DFT results

At the r2SCAN+SOC level, a La-on-Y substitution (La_Y) (8-fold site) in Y5Ge3O in P63/mcm, no. 193 (1 in 20) shows an electronic DOS in a window of about ±0.4 eV centered on the Fermi energy of 0.381 states/eV per atom.